Simulation summary

| Formula | Space group | System | Method | Substitutional energy [eV] |
|---|---|---|---|---|
| Ca3WO6 (tricalcium tungstate) | R-3 | vanadium substituting for tungsten (site 1 of 2), 1 of 4 replaced | PBEsol | 2.59 |